Computed values

| Crystal | Space group | Case | Method | Remark | Result |
|---|---|---|---|---|---|
| V atom dissolved interstitially in amorphous WN | - | optimized from starting points in the largest free-volume pockets, avg. over sites | PBEsol on r2SCAN geometries | not checked against measurements; a learned potential made the glass | insertion energy relative to bulk V -1.33 eV |
| Zr₃O | R3̄c, rhombohedral | - | rev-vdW-DF2 | not checked against measurements | free energy of formation at 200 °C from solid zirconium and O₂ gas at 1 bar, with harmonic phonons -1.352 eV per atom; free energy of formation at 300 °C from solid zirconium and O₂ gas at 1 bar, with harmonic phonons -1.324 eV per atom; free energy of formation at 400 °C from solid zirconium and O₂ gas at 1 bar, with harmonic phonons -1.296 eV per atom |